Y3Pd2 [R-3], (11-20) surface; r2SCAN; specific surface energy 1.10 J/m2
Ga7AlSe20 [Cm], (20-1) surface; r²SCAN+rVV10; specific surface energy 0.16 J/m2
RuIn2 (010) [Fddd]; r2SCAN; specific surface energy 0.45 J/m2
Hg5Se (31-1) [C2/m]; r²SCAN+rVV10; specific surface energy 0.44 J/m2
Sc2NbB6 (21-31) [P6/mmm]; r2SCAN; specific surface energy 3.09 J/m2
Hf2ZrN4 (001) [Cmcm]; r2SCAN; specific surface energy 1.57 J/m2
La3YSc4O12 [Pm], (12-1) surface; r2SCAN; specific surface energy 1.26 J/m2
BaCuSb (10-11) [P63/mmc]; r2SCAN; specific surface energy 0.66 J/m2
CaLa2Cu2Pb2As4 (0001) [P-3m1]; r2SCAN; specific surface energy 0.12 J/m2
Ag8Zn3CoSc4F28 (01-1) [P-1]; r2SCAN (remark: may be polar); specific surface energy 0.57 J/m2
Cu4MnTe4 [I-42m], (114) surface; r²SCAN+rVV10; specific surface energy 0.55 J/m2
Mn2Pt5Ge (010) [Pbam]; r2SCAN; specific surface energy 1.65 J/m2
SrMgO2 (10-10) [P3121]; r2SCAN; specific surface energy 1.27 J/m2
ordered Ta0.25Nb0.75 (110) [Fm-3m]; r2SCAN; specific surface energy 2.29 J/m2
RbZn4(BO3)3 (102) [P2/c]; r2SCAN; specific surface energy 0.84 J/m2
PbLa3I3 (100) [I4132]; r2SCAN; specific surface energy 0.36 J/m2
Fe4Ga13 (001) [C2/m]; r2SCAN; specific surface energy 0.94 J/m2
Zr3Ge (120) [P42/n]; r2SCAN; specific surface energy 1.77 J/m2
Ag2GeTeS2 (011) [Imm2]; r²SCAN+rVV10; specific surface energy 0.38 J/m2
Ba2LaBiO6 [C2/m], (11-1) surface; r²SCAN+rVV10; specific surface energy 1.05 J/m2
Ba3SrNb2O9 [P63/m], (10-11) surface; r2SCAN (remark: perhaps lowered by a distortion); specific surface energy 0.99 J/m2
MgB12 [Fm-3m], (331) surface; r2SCAN; specific surface energy 2.51 J/m2
Sr8Ga8O19 (111) [Cm]; r2SCAN (remark: may be polar); specific surface energy 1.16 J/m2
Ti3Cd3O (110) [Fd-3m]; PBEsol; specific surface energy 1.15 J/m2